Within LAK, Br1 F1 Pb1 (#63) (initial space group Cmcm) (remark: doubtful: it includes the strain energy of another functional's geometry) is found to have a formation enthalpy of -2.07 eV/atom. Within r2SCAN, ordered Ta$_{2.5}$Nb$_{2.5}$Mn (#47) is found to have a lattice parameter along the a axis of 3.216 Å, a b of 4.614 Å, a c of 13.56 Å, a theoretical density of 12.20 g/cm³ and a mean NN distance of 2.716 Å. Within mBEEF, Al2PAs (R3m) (-0.8% biaxial strain in the (10-10) plane) is found to have a ΔE vs. the undeformed cell of 1.628 meV/atom and an average of the two in-plane principal stresses (tension taken as positive) of -1.453 GPa. Within LDA, Mg2CoSn (P63/mmc) (+1% biaxial strain in the (0001) plane, other dimensions held) is found to have a D(E) averaged from about 0.2 eV below to about 0.2 eV above E$_F$ of 0.600 states/eV per atom. Al1 Fe5 Ti6 (#71) was studied in PBEsol, where its volume per atom equals 12.9 Å^3/atom. Within MACE-MPA-0 (machine-learned potential), Ag2 Ge1 La1 Sb1 (#129) is found to have a frequency of the lowest Γ-point optical mode (negative values denote imaginary frequencies) of -36.30 1/cm. As1 Hg1 P1 (#24) was studied in PBEsol, where its volume per atom equals 23.5 Å^3/atom. F3 Pd1 Tl1 (#221) was studied in r2SCAN, where its bulk modulus B equals 85 GPa.